DFT results

Formula & Space group & Theory & Remark & ΔEf [eV atom⁻¹] & measured \\
\hline
GaIn2Sc2N5 & Imm2 & PBEsol & - & -0.74 & - \\
Zn3Sn5O8 & P4mm & PBE+D3(BJ) & - & -1.20 & - \\
InBNAs & P-6m2 & PBE+D3(BJ) & - & 0.50 & - \\
SnZnPAs & I2_12_12_1 & PBE & - & -0.19 & - \\
α-GaLiO2 & R-3m & MACE-MPA-0 (machine-learned potential) & - & -2.11 & - \\
ordered Mg0.75Zn0.25S & Cm & LDA & - & -1.30 & - \\
RuOS & Cmmm & PBE & - & -0.51 & - \\
ordered Hf0.5Zr0.5N & P-6m2 & PBE & doubtful: it includes the strain energy of another functional's geometry & -1.70 & - \\
HfSSe & C2/m & rev-vdW-DF2 & - & -1.61 & - \\
W3P & I-42m & r2SCAN & - & -0.10 & - \\
MoWVSi6 & Fmm2 & r2SCAN & doubtful: it includes the strain energy of another functional's geometry & -0.39 & - \\
Nb2CaBaO6 & P4mm & PBE & - & -2.81 & - \\
Fe2CaGe2O8 & P-3 & PBE+U & - & -2.17 & - \\
SnVS2Se2 & P3m1 & PBE+D3(BJ) & - & -0.54 & - \\
BaGeO3 & P6_3/mmc & PBEsol & - & -2.26 & - \\
Fe4Ru4La3B6 & Fmm2 & PET-OMat-S (machine-learned potential) & - & -0.34 & - \\
CrRu4NbN6 & P-3m1 & PET-OMat-S (machine-learned potential) & - & 0.20 & - \\
LaLiBr4 & R-3m & vdW-DF-C09 & - & -1.93 & - \\
VNiSi4 & R-3m & PBE & doubtful: it includes the strain energy of another functional's geometry & -0.22 & - \\
Ti3Nb3C4 & P-3m1 & r2SCAN & - & -0.66 & - \\
WN & P6_3mc & BLYP & doubtful: it includes the strain energy of another functional's geometry & -0.26 & WN (phase not stated): formation enthalpy = -24 kJ/mol \\
BiCaNa3Se4 & P-43m & rSCAN & doubtful: it includes the strain energy of another functional's geometry & -0.99 & - \\
CuMg5O6 & Cmmm & BLYP & doubtful: it includes the strain energy of another functional's geometry & -2.53 & - \\
TiSi & Cmmm & LDA & - & -0.62 & TiSi (orthorhombic, Pnma): formation enthalpy = -39.2 kcal/mol \\
WSnTe4 & P3m1 & r2SCAN+rVV10 & - & 0.09 & - \\
Ge2ScGa3S8 & C222 & PBE & - & -0.57 & - \\
SnSr3I8 & P3m1 & LDA & doubtful: it includes the strain energy of another functional's geometry & -1.74 & - \\
zinc-blende InSb & F-43m & PBE & - & -0.12 & formation enthalpy = -7.44 kcal/mol (298 K) \\
Ga3N2P & P3m1 & PBEsol & - & -0.32 & - \\
Mn17Pr2C2 & C2/m & PBE & - & 0.00 & - \\
TiHfCN & Cm & r2SCAN & - & -1.56 & - \\
AgHTa2O6 & R3 & SevenNet-l3i5 (machine-learned potential) & - & -1.88 & - \\